DFT results

Compound & Symmetry & System & lab value & Method & Result \\
\hline
Mn$_{2}$O$_{6}$RaRe & P1 & - & - & r²SCAN & mass density 6.66 g/cm³; decomposition energy (negative if stable) 108 meV/atom; E$_{coh}$ 5.34 eV per atom \\
HfSSi & Pnma & - & - & r²SCAN & mass density 7.29 g/cm³; E$_{coh}$ 5.52 eV per atom; DOS at E$_{F}$ 0.12 per eV per atom \\
I$_{4}$LaSr & C2/c & - & - & r²SCAN+rVV10 & mass density 5.24 g/cm³; decomposition energy (negative if stable) 0 meV/atom; E$_{coh}$ 3.80 eV per atom; DOS at E$_{F}$ 0.00 per eV per atom \\
Sc2Tl & P63/mmc & - & - & r²SCAN & mass density 7.08 g/cm³; decomposition energy (negative if stable) -26 meV/atom; E$_{coh}$ 3.75 eV per atom; DOS at E$_{F}$ 0.87 per eV per atom \\
LuNi4In & F-43m & - & - & GGA-PBE & mass density 10.14 g/cm³; decomposition energy (negative if stable) -43 meV/atom; E$_{coh}$ 4.65 eV per atom; DOS at E$_{F}$ 0.85 per eV per atom \\
AsRh$_{2}$ & P4/nmm & - & - & r²SCAN & mass density 10.46 g/cm³; decomposition energy (negative if stable) 161 meV/atom; E$_{coh}$ 4.95 eV per atom; DOS at E$_{F}$ 0.66 per eV per atom \\
Ni$_{2}$O$_{3}$ & C2/m & - & Ni2O3 (phase not stated): density 4.83 g/cm³ & r²SCAN & mass density 5.98 g/cm³; E$_{coh}$ 4.56 eV per atom; DOS at E$_{F}$ 0.30 per eV per atom \\
Al$_{2}$La & P6/mmm & - & Al2La (Fd-3m): density 4.74 g/cm³ (X-ray density) & r²SCAN & mass density 4.15 g/cm³; decomposition energy (negative if stable) 27 meV/atom; E$_{coh}$ 4.22 eV per atom; DOS at E$_{F}$ 0.52 per eV per atom \\
AlLi$_{2}$O$_{4}$Rh & Cm & non-spin-polarized & - & r²SCAN+U & mass density 4.85 g/cm³ \\
Sr2P2TeS5 & P1 & - & - & r²SCAN+rVV10 & mass density 3.41 g/cm³; E$_{coh}$ 4.10 eV per atom \\
CoO$_{12}$Re$_{2}$Sr$_{4}$ & R$\bar{3}$m & - & - & r²SCAN+U & mass density 6.80 g/cm³ \\
Cr$_{2}$CuFe$_{3}$S$_{8}$ & Imm2 & - & - & r²SCAN & mass density 4.04 g/cm³; decomposition energy (negative if stable) 41 meV/atom; E$_{coh}$ 4.16 eV per atom; DOS at E$_{F}$ 0.33 per eV per atom \\